Simulation summary

- gallium arsenide, point defect Pt_Ga, charge -2, spin 1/2, about Cs symmetry, nucleus: As with 4 Ga at 2.45 to 2.48 Å, 6.26 Å from the atom with the most spin, mean of 2 alike: DD-PBE0 on HSE06 geometries (remark: the isotropic part lacks core polarization) ⁷⁵As isotropic hyperfine coupling constant a_iso 48.1 MHz, ⁷⁵As dipolar hyperfine coupling A_dip (A∥ = A_iso + 2A_dip) 8.94 MHz